Within G₀W₀@r2SCAN (with r2SCAN's spin-orbit coupling added), Li₉In₂N₅ [P1̄, #2] is found to have a computed least direct gap by G0W0 with spin-orbit coupling of 2.63 eV and a computed excess of the least direct gap over the band gap by G0W0 with spin-orbit coupling of 0.00 eV.